First-principles data

When an In atom (neighbours O at 1.99, 2.02, 2.07 and 2.23 Å; nearest metal Zn at 2.97 Å; 2.47 Å from the defect) at an O vacancy (charge +2; the missing O was bonded to 1 In, 1 Ga and 1 Zn; nearest metals Ga at 2.1 Å, Zn at 2.1 Å, In at 2.5 Å, Ga at 3.0 Å and Zn at 3.4 Å) in amorphous InGaZnO4 is calculated with r2SCAN meta-GGA (remark: not checked against measurements; a learned potential made the glass; without the cell's charged background, about 0.2 eV higher per unit of positive charge; with the core hole its sign may differ), the In 1s XPS binding energy shift (initial-state approximation) referenced to the mean of all In sites in the defect-free film is 0.30 eV and the In 1s BE shift (initial state only, same atom, defective minus pristine) is 0.71 eV.